formula & space group & system & method & result \\
\hline
SiGe & I$\bar{4}$m2 & - & r2SCAN & atomic volume 21.4 Å^3/atom \\
Al$_4$AsP$_3$ & P$\bar{4}$3m & - & GW (G₀W₀@PBE) & computed smallest valence-to-conduction band gap at the same k-point 1.934 eV \\
AsAl$_2$BN$_4$ & Cm & pressure: 2 GPa & SCAN & average electron effective mass 1.12 m_0 \\
Hf$_4$S$_2$Se$_3$Te$_3$ & P3m1 & -1% uniaxial deformation along [1$\bar{1}$00] & PBE+D3(BJ) & a 3.717 Å; unit cell dimension c 25.00 Å; ρ 7.710 g/cm^3; average nearest-neighbor distance 2.666 Å; shortest Hf nearest-neighbour distance 2.521 Å; first-shell Hf bond distance (max.) 2.878 Å \\